{"compound": "Ti₄InC₂S", "space_group": "P6̄m2, hexagonal", "method": "PBEsol+DMFT", "largest screened d-shell local moment in the paramagnetic phase [Bohr magnetons]": 0.054, "max. instantaneous d moment [Bohr magnetons]": 1.559, "quasiparticle mass enhancement factor m*/mb": 1.151}